Calculated properties

1. B1 Ga2 Ir3 (space group Pmm2, orthorhombic): r²SCAN-L electronic density of states near the Fermi level (within about 0.2 eV) 0.268 states/eV per atom
2. O4 Si1 Ti1 (space group I$\bar{4}$, tetragonal): rigid-ion Morse (force field) average volume per atom 20.0 Å³ per atom
3. Cu1 Hf1 Pt1 Si2 (space group I$\bar{4}$m2, tetragonal): r²SCAN+rVV10 E$_{form}$ -0.68 eV per atom
4. SrNiZnGe2 (space group I4mm): DFT (PBEsol) bulk modulus B$_0$ 77 GPa
5. Zr8AlIn (space group P4/m): optB88-vdW (remark: doubtful: it includes the strain energy of another functional's geometry) E$_{form}$ -0.18 eV per atom
6. Fe1 Mn2 Ti3 (space group P4/mmm, tetragonal): GAM (remark: doubtful) average volume per atom 14.4 Å³ per atom
7. Ga1 Pd6 Y1 (space group P4/mmm, tetragonal): hybrid DFT (HSE06) calculated electronic band gap 0.00 eV
8. Cr2 Mo1 Pt3 Rh6 (space group C2/m, monoclinic): SevenNet-0 (machine-learned potential) bulk modulus B$_0$ 244 GPa